With DFT-r2SCAN, we obtain for tetragonal WMnAl₂ (space group P4mm) a volume of 13.6 Å³ per atom. With r2SCAN+U, we obtain for monoclinic Ag₅CuF₈ (space group Cm) a volume of 13.7 Å³ per atom. With DFT-r2SCAN, we obtain for rhombohedral LaYS₂ (space group R3̄m) a volume of 23.2 Å³ per atom. With DFT-r2SCAN, we obtain for orthorhombic BaAg₁₀In₂ (space group Fmmm) a volume of 20.6 Å³ per atom.